Calculated properties

When Ga2SeS2 (Cm) is calculated with r²SCAN+D4, the energy of mixing from Ga2S3 and Ga2Se3 in the Cm structure is 3.415 meV/atom.